{"formula": "Ni₃Si", "sg": "I4/mmm", "case": "neutral V_Ni center (site 3 of 3), 32-atom cell", "xc": "r2SCAN+rVV10", "DOS within ~0.4 eV of EF [states/eV per atom]": 0.866}
{"formula": "TaHf₄C₃N₂", "sg": "Cm", "case": "neutral V_Hf center (site 2 of 4), 30-atom cell", "xc": "HSE06", "DOS within ~0.4 eV of EF [states/eV per atom]": 0.150}
{"formula": "Sn₂Au₂Sb", "sg": "Cmc2₁", "case": "Pb_Sn center (next to 3 Au and 1 Sb), 1 in 12", "xc": "PBEsol", "DOS within ~0.4 eV of EF [states/eV per atom]": 0.389}
{"formula": "ordered NbW₀.₅Mo₀.₅", "sg": "P4/mmm", "case": "neutral Nb_W center, 32-atom cell", "xc": "r2SCAN+SOC", "DOS within ~0.4 eV of EF [states/eV per atom]": 0.696}
{"formula": "NiZrGe₂", "sg": "P4/nmm", "case": "neutral V_Zr center, 32-atom cell", "xc": "r²SCAN", "DOS within ~0.4 eV of EF [states/eV per atom]": 0.593}
{"formula": "Zr₅Te₄", "sg": "I4/m", "case": "Ti_Zr center (7-fold site), 1 in 15", "xc": "r²SCAN", "DOS within ~0.4 eV of EF [states/eV per atom]": 0.648}
{"formula": "MoTiV₂S₈", "sg": "Pmm2", "case": "P_S center (next to 2 Mo and 1 V), 6.25% P", "xc": "r²SCAN", "DOS within ~0.4 eV of EF [states/eV per atom]": 0.399, "spin polarization near EF [%]": 17.97, "total magnetic moment per cell [Bohr magnetons]": 3.977, "largest on-site spin moment [Bohr magnetons]": 0.944}
{"formula": "HfIr3", "sg": "Pm-3m", "xc": "revTPSS", "DOS within ~0.4 eV of EF [states/eV per atom]": 0.734}
{"formula": "SnGaAg₂Sr", "sg": "I4mm", "case": "neutral V_Sr center, 25-atom cell", "xc": "r²SCAN", "DOS within ~0.4 eV of EF [states/eV per atom]": 0.443}
{"formula": "Pd₆TaTe", "sg": "P4/mmm", "case": "Pt_Pd center (next to 8 Pd and 4 Ta), 1 in 24", "xc": "r²SCAN", "DOS within ~0.4 eV of EF [states/eV per atom]": 0.490}
{"formula": "Ge₆Si₅C₃", "sg": "Cm", "case": "neutral V_C center (next to 1 Ge and 3 Si), 28-atom cell", "xc": "r2SCAN+SOC", "DOS within ~0.4 eV of EF [states/eV per atom]": 0.132}
{"formula": "B11 AuTi", "case": "Rh_Au center, 1 in 16", "xc": "HSE06", "DOS within ~0.4 eV of EF [states/eV per atom]": 0.421}
{"formula": "Nb3S", "sg": "C2", "xc": "GFN1-xTB (tight binding)", "DOS within ~0.4 eV of EF [states/eV per atom]": 2.356}
{"formula": "In₂B₂PSb₃", "sg": "P4̄m2", "xc": "r²SCAN", "DOS within ~0.4 eV of EF [states/eV per atom]": 0.086}
{"formula": "In₃MoZr₄", "sg": "P4/mmm", "xc": "HSE06", "DOS within ~0.4 eV of EF [states/eV per atom]": 0.499}
{"formula": "Ga₂CuPt₄La", "sg": "R3̄m", "case": "Si_Ga center, 1 in 8", "xc": "HSE06", "DOS within ~0.4 eV of EF [states/eV per atom]": 0.330}